Computed values

Crystal & System & Functional & Remark & Stable charge with the Fermi level at the VBM of monoclinic ZrO2 [e] & Stable charge with the Fermi level at the CBM of monoclinic ZrO2 [e] \\
\hline
an O vacancy near the interface of monoclinic ZrO2(001) on amorphous SiO2 & 0.8 Å into the monoclinic ZrO2 from interface 2, at a site bonded to 2 Zr & HSE06 & one site in one model; shallow levels aren't counted & 2 & -1 \\